HSE06 predicts that HfTiSi2S8 (I-4m2) (under uniaxial strain of -2.25% in the [100] direction, other dimensions fixed) has a calculated energy band gap of 1.87 eV. HISS predicts that Sr4As2BrI (R-3m) has a calculated energy band gap of 2.41 eV. r²SCAN+rVV10 predicts that FeCo3Mn4 (Im-3m) (remark: doubtful) has a calculated energy band gap of 0.00 eV. HSE06 gives Ti2ZnSn (P4/mmm) (on the lattice of Ti2ZnAl) a calculated energy band gap of 0.00 eV. HSE06 predicts that Cs2Sn2Cl5I (Amm2) ((001) in-plane biaxial strain of -1%) has a calculated energy band gap of 1.89 eV. HSE06 predicts that CaCd2ZnO4 (Imma) has a calculated energy band gap of 2.01 eV. HISS predicts that PtAg3 (C2/m) has a calculated energy band gap of 0.00 eV. DD-RSH-CAM predicts that AgSb3O6 (P2/m) has a calculated energy band gap of 2.76 eV. HSE06 gives AuNiO2 (R-3m) a calculated energy band gap of 0.00 eV. HSE06 gives HfTiSe4 (C2/m) a calculated energy band gap of 0.46 eV. HISS predicts that WTe3Se8 (R-3m) (at 2 GPa) has a calculated energy band gap of 0.00 eV. HSE06 predicts that HfIrCu4 (F-43m) has a calculated energy band gap of 0.00 eV. HSE06 predicts that cooperite (platinum monosulfide) (-2.4% equibiaxial strain in (110), other strain components zero) has a calculated energy band gap of 1.79 eV. In the lab, unstrained PtS (tetragonal, B17, P42/mmc) shows an optical gap of 0.8 eV (polycrystal). PBEsol gives Ga3AlN4 (Cm) a calculated energy band gap of 0.73 eV. As measured, Al0.25Ga0.75N (alloy) has an optical gap of 4.2 eV (film, nanostructure, 10 K, approximate absorption edge, waveguide layer in GaN quantum dot heterostructure, photoluminescence excitation). r2SCAN gives Ba6S5Te (C2/m) a calculated energy band gap of 2.33 eV. HSE06 predicts that Ta2NiAu (P4mm) has a calculated energy band gap of 0.00 eV. PBEsol predicts that TiRu3 (Pm-3m) (cell parameters taken from TiCo3) has a calculated energy band gap of 0.00 eV. HSE06 gives Pb3Sn2S5 (R-3m) a calculated energy band gap of 0.31 eV. HSE06 gives ScIn2AlN4 (R-3m) (+3.6% equibiaxial strain in (0001), other strain components zero) a calculated energy band gap of 2.36 eV. MS-PBEl predicts that ZrSi2 (zirconium disilicide) (Cmcm) has a calculated energy band gap of 0.00 eV. In experiments on ZrSi2 (Cmcm), the band gap is 0 eV (metallic, no gap). r2SCAN predicts that Zn3NF3 (Pm-3m) has a calculated energy band gap of 1.79 eV. HSE06 predicts that Nb3MoRu2 (Cmmm) (-0.75% biaxial strain in the (001) plane) has a calculated energy band gap of 0.00 eV. DD-RSH-CAM+SOC gives 2H-tungsten diselenide (applied [1-100]–[11-20] shear of +4.5%) a calculated energy band gap of 1.40 eV. In experiments on unstrained WSe2 (layer-type, P63/mmc), the band gap is 1.2 eV. PBEsol+SOC gives rock-salt TiN (Fm-3m) a calculated energy band gap of 0.00 eV. Measurements on it find a band gap of 0 eV (rock-salt (B1), a metal, no gap). r2SCAN predicts that Cu3Sb (I4/mmm) (on the lattice of Ni3Sb) has a calculated energy band gap of 0.00 eV. revTPSS gives Ni6Zn2C (Fm-3m) a calculated energy band gap of 0.00 eV. PBEsol predicts that Sr2SiF8 (C2/m) ([001] axis strained uniaxially by +2%) has a calculated energy band gap of 6.71 eV. PBEsol predicts that GaAlAs2 (P2/m) (remark: doubtful: the gap is so narrow that the bands may be crossed or inverted) has a calculated energy band gap of 0.04 eV. HSE06 predicts that Cd5S2Se3 (R3m) ((0001) in-plane biaxial strain of -1%) has a calculated energy band gap of 1.52 eV. PBEsol gives MoW5 (C2/m) a calculated energy band gap of 0.00 eV. SCAN gives ScAlB4 (Pmmm) a calculated energy band gap of 0.00 eV. HSEsol gives InBN2 (P-4m2) (under an applied pressure of 3 GPa) a calculated energy band gap of 1.99 eV.